* structurally distorted (100)-oriented cubic TaN with a bare surface, surface Ta atom (bonded to 5 N, and to F of the adsorbate; 0.5 Å below the adsorbate-free surface's top heavy atom; one of 2 alike) beside reacted F2 (split into 2 × F (on Ta)), coverage 0.65 per nm²: r²SCAN ΔSCF on r²SCAN+rVV10 geometries (remark: its lab check passed, but had no case like this; the thin slab distorts; the surface is metastable, as it has a lower form; the slab is probably too thin, so it may be 0.4 eV off; other products may be lower) ΔEB(Ta 4f7/2) relative to the substrate line 0.31 eV, Ta 4f7/2 XPS shift due to initial-state effects, measured from the substrate's own peak 0.11 eV, ΔBE_final(Ta 4f7/2) vs. substrate peak 0.20 eV